First-principles data

r2SCAN predicts that W6Sc2KSi6N18 in C2/m, #12 has a magnetic moment of 0.00 μB per atom.
r2SCAN predicts that Sc8TlSe3S9 in Cm, #8 has a density ρ of 3.61 g/cm³, an energy relative to competing phases of 28 meV atom⁻¹, an E_coh per atom of 5.28 eV per atom and a N(EF) of 0.24 per eV per atom.